hybrid DFT (HSE06) gives a substitutional Al atom next to a C interstitial defect in Si (charge 0, spin 1/2, about C2v symmetry, nucleus: Si with 4 Si at 2.36 to 2.37 Å, 4.95 Å from the atom with the most spin, mean of 4 alike) a net spin on the atom (in its Voronoi cell) of 0.001 electrons.